* clean W(110) surface, reaction Ru(acac)3 → Ru(acac)2* + acac* (Ru(acac)3 = tris(acetylacetonato)ruthenium), simulation cell cross-section 1.48 nm²: r2SCAN+rVV10 (remark: a structure isn't fully relaxed) Bader charge on the reacting Ru atom in the transition state 0.68 e
* clean Co(0001) surface, reaction Mo(PhEt)2 → Mo(PhEt)* + PhEt* (Mo(PhEt)2 = bis(ethylbenzene)molybdenum), simulation cell cross-section 1.47 nm²: rev-vdW-DF2//r2SCAN+rVV10 (remark: not checked against measurements; a structure isn't fully relaxed) energy change of reaction from isolated reactants to adsorbed products -2.90 eV
* bare TiN(100), MoCl5 adsorbed on a full inhibitor layer of 2,2,6,6-tetramethyl-3,5-heptanedione (enol) (bound by Hthd → C11H19O2* + ½ H2; 1.7 per nm²), less one molecule per cell,, 1.78 nm² cell: r2SCAN+rVV10 (remark: its electronic state is in doubt) d(Cl_ads–Ti_surf), shortest 2.42 Å, z-position of the precursor Mo relative to the top heavy atom of the undisturbed layer -3.2 Å, net molecular charge in the adsorbed state (Bader partitioning) -1.59 e
* bare Ru(10-10), reaction [C5H14NSi]* + Hf(NMe2)4 → NMe2* + [C5H14NSi]Hf(NMe2)3* (Hf(NMe2)4 = tetrakis(dimethylamido)hafnium) at a full inhibitor layer of (dimethylamino)trimethylsilane (bound by SiMe3(NMe2) → SiC5H14N* + ½ H2; 2.2 per nm²), 0.92 nm² cell, gas at 10 Pa: transition-state theory on r2SCAN+rVV10 (remark: not checked against measurements; a structure isn't fully relaxed; crowded by its periodic images; from a constrained structure, not a true saddle; its electronic state is in doubt; r2SCAN+rVV10's magnetism here may be an artefact; the final products' energy is unknown; with estimated vibrations) log10 of the net rate per site in s⁻¹ at 150 °C, for this reaction in the absence of competing ones -35.8, log10 of the net rate per site in s⁻¹ at 250 °C, for this reaction in the absence of competing ones -30.3, log10 of the net rate per site in s⁻¹ at 350 °C, for this reaction in the absence of competing ones -26.5
* amorphous SiO₂ surface with an OH density of 4.1 nm⁻², reaction [C8H17O3P]H* + HfCl4 → [C8H17O3P]HfCl3* + HCl at a full inhibitor layer of octylphosphonic acid (bound by OctPO3H2 + OH* → PC8H18O3* + H2O; 4.1 per nm²), simulation cell cross-section 1.45 nm²: r2SCAN+rVV10 (remark: not checked against measurements; a higher saddle may lie on the way; from a constrained structure, not a true saddle; one patch of a glass that a learned potential made; the slab has a lower form; the top may be a constrained point on the way into the layer) E_TS − E(separated reactants) 0.02 eV
* Cp2MoH2-exposed amorphous Ta₂O₅ (4.7 OH·nm⁻²) carrying O-MoH(C₅H₅)₂* from reaction with O-H*, with H₂ released, reaction MoH(C5H5)2* + H2 → MoH2(C5H5)* + CpH, simulation cell cross-section 1.27 nm²: HSE06-D3(BJ)//r2SCAN+rVV10 (remark: not checked against measurements; one patch of a glass that a learned potential made; the precursor's own reaction is doubtful; the slab has a lower form) ΔE‡ (from the adsorbed state) 2.10 eV, E_TS − E(separated reactants) 2.00 eV, energy change of reaction from isolated reactants to adsorbed products 0.54 eV, reaction energy between isolated reactants and isolated products, surface annealed 1.90 eV
* amorphous HfO₂ surface with an OH density of 6.7 nm⁻², reaction O-[C4H12NSi]* + Hf(OiPr)4 → O-Hf(OiPr)3* + [C4H12NSi]OiPr (Hf(OiPr)4 = tetraisopropoxohafnium) at a full inhibitor layer of bis(dimethylamino)dimethylsilane (bound by SiMe2(NMe2)2 + H* → SiC4H12N* + C2H7N; 1.7 per nm²), in-plane cell area 1.19 nm², pressure of the gas 10 Pa: transition-state theory on r2SCAN+rVV10 (remark: not checked against measurements; crowded by its periodic images; one patch of a glass that a learned potential made; with estimated vibrations) log10 of the prefactor of the reaction from the adsorbed state in s⁻¹ at 250 °C 11.3, log10 of the rate constant from the adsorbed state in s⁻¹ at 250 °C -7.3
* amorphous MoO₃ with 4.1 OH/nm² (model of the native oxide on Mo), reaction Ru(EtCp)2 → C14H17Ru* + H* (by C-H scission; Ru(EtCp)2 = bis(ethylcyclopentadienyl)ruthenium) at a full inhibitor layer of pyridine (bound by pyridine → C5H4N* + H*; 2.0 per nm²), in-plane cell area 1.46 nm², pressure of the gas 10 Pa: transition-state theory on rev-vdW-DF2//r2SCAN+rVV10 (remark: not checked against measurements; a higher saddle may lie on the way; a structure isn't fully relaxed; from a constrained structure, not a true saddle; its electronic state is in doubt; one patch of a glass that a learned potential made; the product can fall back, so it assumes a further step that takes 1 s; with estimated vibrations) log10 of the net rate per site in s⁻¹ at 150 °C, for this reaction in the absence of competing ones -33.4, log10 of the net rate per site in s⁻¹ at 250 °C, for this reaction in the absence of competing ones -28.1, log10 of the net rate per site in s⁻¹ at 350 °C, for this reaction in the absence of competing ones -25.8
* clean Pt(111) surface, reaction MoCl5 → MoCl4* + Cl* at a full inhibitor layer of butanal (bound by butanal → C4H7O* + ½ H2; 5.4 per nm²), simulation cell cross-section 1.67 nm²: optB88-vdW//r2SCAN+rVV10 (remark: not checked against measurements; a product has no bond to the surface, and might desorb; the inhibitors move aside, over an unknown barrier; the reference layer relaxed to a lower form) energy change of reaction from isolated reactants to adsorbed products -0.19 eV
* clean Cu(111) surface, reaction CoCp(CO)2 → Co(C5H5)(CO)* + CO* (CoCp(CO)2 = dicarbonyl(cyclopentadienyl)cobalt) at a full inhibitor layer of acetic acid (bound by AcOH → C2H3O2* + ½ H2; 6.7 per nm²), less one molecule per cell,, in-plane cell area 1.48 nm², pressure of the gas 10 Pa: transition-state theory on r2SCAN+rVV10 (remark: not checked against measurements; the inhibitors move aside, over an unknown barrier; with estimated vibrations) log10 of the prefactor of the reaction from the adsorbed state in s⁻¹ at 250 °C 12.6, log10 of the rate constant from the adsorbed state in s⁻¹ at 250 °C -2.6
* NH₂/NH-terminated amorphous Si₃N₄ (4.3 NH₂/nm², 4.3 NH/nm²), reaction N-H* + MoCl5 → N-MoCl4* + HCl at a full inhibitor layer of phenol (bound by phenol → C6H5O* + H*; 1.7 per nm²), less one molecule per cell,, simulation cell cross-section 1.16 nm²: r2SCAN+rVV10 (remark: one patch of a glass that a learned potential made; the slab has a lower form) Bader charge on the reacting N atom in the transition state -1.52 e, Bader charge on the reacting H atom in the transition state 0.47 e, Bader charge on the reacting Mo atom in the transition state 2.11 e, Bader charge on the reacting Cl atom in the transition state -0.68 e
* (110) face of molybdenum with a half monolayer of atomic oxygen adsorbed in threefold hollow positions (2×1 periodicity), bis(ethylcyclopentadienyl)ruthenium adsorbed on a full inhibitor layer of butanethiol (bound by BuSH → C4H9S* + ½ H2; 5.0 per nm²), less one molecule per cell,, simulation cell cross-section 1.82 nm²: r2SCAN+rVV10 (remark: a better pose may have been missed; the reference layer relaxed to a lower form) shortest C–H distance between the molecule and an inhibitor (C in the molecule, H in the inhibitor) 2.50 Å, z-position of the precursor Ru relative to the top heavy atom of the undisturbed layer 2.2 Å, net molecular charge in the adsorbed state (Bader partitioning) 0.02 e
* wurtzite-phase ZnO(0001) hydroxylated to a coverage of 5.6 bridge-bonded OH per nm², reaction MoCl5 → MoCl4* + Cl* at a full inhibitor layer of aniline (bound by aniline + OH* → C6H6N* + H2O; 4.9 per nm²), simulation cell cross-section 1.44 nm²: r2SCAN+rVV10 (remark: not checked against measurements; a structure isn't fully relaxed; from a constrained structure, not a true saddle; the adsorbed precursor is ionized, so this holds only at about one per cell; the polar slab has an unscreened field) ΔE‡ (from the adsorbed state) 7.18 eV
* Co(0001), with a full layer of H in fcc hollows versus methylated amorphous SiO2 (a model of SiOCH), with 2.8 Si-CH3 and 1.4 OH per nm², initial uptake of bis(ethylcyclopentadienyl)ruthenium with no inhibitor, under 10 Pa of precursor: transition-state theory on optB88-vdW//r2SCAN+rVV10 (no better than guessing on published processes) (remark: r2SCAN+rVV10 missed its lab check on sticking probabilities; first steps on ideal surfaces, not a film's selectivity; one patch of a glass that a learned potential made; the limits are for a further step that takes 1 s or no time; the slab may have a lower form; this approach missed its lab check on selectivity; uptake on H-covered Co may be too high; uptake on SiOCH may be too high) lower bound of log₁₀(r_A/r_B) with A = H-covered Co and B = SiOCH at 150 °C -1.3, upper bound on log10 of the H/Co-to-SiOCH uptake rate ratio (150 °C) 18.1
* Si(100)-(2×1), with one H on each dimer atom, carrying the product of Mo(cht)(CO)3 → Mo(cht)(CO)2* + CO, H2 adsorbed, simulation cell cross-section 1.18 nm²: transition-state theory on optB88-vdW//r2SCAN+rVV10 (remark: not checked against measurements) log10 of the first-order rate constant for molecular desorption in s⁻¹ at 150 °C 12.3, log10 of the first-order rate constant for molecular desorption in s⁻¹ at 250 °C 12.3, log10 of the first-order rate constant for molecular desorption in s⁻¹ at 350 °C 12.3, log10 of the first-order rate constant for molecular desorption in s⁻¹ at 450 °C 12.2
* amorphous WO3 with 4.1 OH per nm² (a model of tungsten's native oxide), carrying the product of O-H* + Ru(cymene)(chd) → O-Ru(chd)(cymene·H)*, H2 adsorbed, in-plane cell area 1.46 nm², pressure of the gas 10 Pa: transition-state theory on HSE06-D3(BJ)//r2SCAN+rVV10 (remark: not checked against measurements; one patch of a glass that a learned potential made) log₁₀ of the equilibrium fractional surface coverage of the undissociated molecule at 250 °C, reactions excluded -6.9
* bare WC(0001), W-terminated, reaction Mo(CO)6 → Mo(CO)5* + CO*, simulation cell cross-section 0.88 nm²: RPBE//r2SCAN+rVV10 (remark: not checked against measurements) reaction energy from the separated reactants to the adsorbed products, with the surface annealed -2.39 eV
* hydroxylated rutile SnO₂(110), with 4.7 terminal OH and 4.7 bridging OH per nm², reaction O-[C3H9Si]* + MoO2Cl2 → O-MoOCl2(O[C3H9Si])* at a full inhibitor layer of (dimethylamino)trimethylsilane (bound by SiMe3(NMe2) + H* → SiC3H9* + C2H7N; 2.3 per nm²), less one molecule per cell,, simulation cell cross-section 1.29 nm²: r2SCAN+rVV10 (remark: not checked against measurements; a structure isn't fully relaxed; from a constrained structure, not a true saddle; sensitive to the slab's thickness) E_TS − E(separated reactants) 0.84 eV, ΔE‡ (from the adsorbed state) 1.84 eV
* w-CoO(0001) with a bridging OH density of 5.7 × 10¹⁴ cm⁻² (Co native oxide model), reaction O-H* + HfCl4 → O-HfCl3* + HCl at a full inhibitor layer of (dimethylamino)trimethylsilane (bound by SiMe3(NMe2) + H* → SiC3H9* + C2H7N; 2.8 per nm²), less one molecule per cell,, in-plane cell area 1.40 nm², pressure of the gas 10 Pa: transition-state theory on rev-vdW-DF2//r2SCAN+rVV10 (remark: not checked against measurements; from a constrained structure, not a true saddle; the products lie above the transition state; this method nearly closes the oxide's gap; with estimated vibrations) log10 of the net rate per site in s⁻¹ at 150 °C, for this reaction in the absence of competing ones 0.8, log10 of the net rate per site in s⁻¹ at 250 °C, for this reaction in the absence of competing ones 3.5, log10 of the net rate per site in s⁻¹ at 350 °C, for this reaction in the absence of competing ones 4.1
* amorphous TiO₂ surface with an OH density of 4.1 nm⁻², TiCl4 adsorbed on a full inhibitor layer of (dimethylamino)trimethylsilane (bound by SiMe3(NMe2) + H* → SiC3H9* + C2H7N; 3.4 per nm²), less one molecule per cell,, simulation cell cross-section 1.46 nm²: HSE06-D3(BJ)//r2SCAN+rVV10 (remark: not checked against measurements; includes a rearrangement of the surface; it binds more strongly between the inhibitors; one patch of a glass that a learned potential made) adsorption energy for molecular (undissociated) adsorption, negative if favorable -1.22 eV
* Si₀.₅Ge₀.₅(100) terminated with OH on the Si atom and H on the Ge atom of every dimer, on alternate sides of the row, reaction Ge-H* + Ru(EtCp)2 → Ge-Ru(EtCp)* + EtCpH (Ru(EtCp)2 = bis(ethylcyclopentadienyl)ruthenium) at a full inhibitor layer of (dimethylamino)trimethylsilane (bound by SiMe3(NMe2) + H* → SiC3H9* + C2H7N; 3.3 per nm²), less one molecule per cell,, simulation cell cross-section 1.22 nm²: rev-vdW-DF2//r2SCAN+rVV10 (remark: not checked against measurements; a higher saddle may lie on the way; from a constrained structure, not a true saddle; one random arrangement of the alloy) E_TS − E(separated reactants) 2.73 eV, ΔE‡ (from the adsorbed state) 3.57 eV, transition-state energy difference between the inhibited and uninhibited surfaces (inhibited − uninhibited, each at its best site) 1.74 eV
* bare Ru(0001) compared with bare amorphous HfO₂, initial uptake of (1-ethyl-1,4-cyclohexadiene)(ethylbenzene)ruthenium with no inhibitor, under 10 Pa of precursor: transition-state theory on r2SCAN+rVV10 (no better than guessing on published processes) (remark: this method missed its lab check on sticking probabilities; first steps on ideal surfaces, not a film's selectivity; one patch of a glass that a learned potential made; the limits are for a further step that takes 1 s or no time; this approach missed its lab check on selectivity; uptake on Ru(0001) may be too high; uptake on bare HfO2 is rough) lower-bound estimate of lg[R(Ru(0001))/R(bare HfO₂)], T = 250 °C 0.0, upper bound on log10 of the ratio of the uptake rate on Ru(0001) to that on bare HfO₂ at 250 °C 2.9
* clean Rh(111) surface, reaction MoO2Cl2 → MoOCl2* + O* at a full inhibitor layer of aniline (bound by aniline → C6H6N* + ½ H2; 3.0 per nm²), simulation cell cross-section 0.99 nm²: rev-vdW-DF2//r2SCAN+rVV10 (remark: not checked against measurements; its electronic state is in doubt; r2SCAN+rVV10's magnetism here may be an artefact) energy change of reaction from isolated reactants to adsorbed products 0.06 eV
* 4H-SiC(0001) surface with each outermost Si atom capped by a single H, reaction Si-H* + Hf(NEtMe)4 → Si-NEtMe* + HfH(NEtMe)3 (Hf(NEtMe)4 = tetrakis(ethylmethylamido)hafnium), simulation cell cross-section 1.56 nm²: r2SCAN+rVV10 (remark: not checked against measurements; on the hexagonally stacked one of this polytype's two terraces; the gaseous product is hardly bound there) energy change of reaction from isolated reactants to adsorbed products 1.73 eV